DFT results

## saddle-point configuration for an inward H hop at the Cu(111) surface, the most weakly bound atom of an adsorbed layer of 15.8 H atoms/nm² (8 per cell), with the others left on the surface, between its most stable site on the surface and that up to 2.15 Å deep
rev-vdW-DF2 results
vertical offset of H above the highest atoms of the clean substrate: -0.12 Å
nearest H–Cu separation: 1.59 Å
minimum separation between this H and the remaining H adatoms: 2.72 Å
Bader net atomic charge Q(H): -0.24 e

## Cl-covered Si(001)-2×1 with rebonded SB steps, reaction Si2H6(g) + Cl* → SiH3* + SiH3Cl(g) (exchange with a surface group; the two bonds swap partners) at a surface Si atom that is rebonded to a step, 4.73 nm² cell
HSE06-D3(BJ)//r2SCAN+rVV10 with a CCSD(T) cluster correction results
remark: not checked against measurements; includes a rearrangement after desorption
E_a,overall incl. desorption (largest energy increase from any state to a later one): 2.48 eV